At the GGA-PBEsol level, La3SbO3 (C2/m, #12) shows a calculated band gap E_g of 0.68 eV. At the GGA-PBEsol level, the (110) surface of chalcopyrite In0.5Ga0.5Sb (11.2 Å film) shows an E_vac − E_CBM of 4.01 eV. At the rVV10 level, a Pb atom occupying a Sn lattice site (Pb_Sn) (site 1 of 2) in ordered Mg1.5Zn0.5SnO3 (Pm, #6) (1 in 4) shows a substitution energy E_sub of 0.14 eV. At the HSE06 hybrid DFT level, YCoSi (P4/nmm, #129) shows a N(E) within ~0.4 eV of E_F of 0.389 states/eV per atom. At the r2SCAN meta-GGA level, the neutral Pd vacancy (V_Pd) in La2Pd6BSn (C2/m, #12) (30-atom cell) shows an average outward relaxation of the first-neighbor shell around the defect of -0.103 Å and a largest displacement of a host atom of 0.282 Å. At the HSE06 hybrid DFT level, the (100) surface of Au2SnBi (Pmmn, #59) (11.0 Å film) (remark: doubtful) shows a N(E) within ~0.2 eV of E_F of 0.337 states/eV per atom. At the HISS level, the (10-11) surface of IrCo (P-3m1, #164) (4.4 Å film) (remark: doubtful) shows a work function Φ of 4.63 eV. At the GGA-PBEsol level, Y4PtZn2Al (R-3m) (remark: without LO-TO splitting) shows a top zone-centre optical mode of 249 1/cm.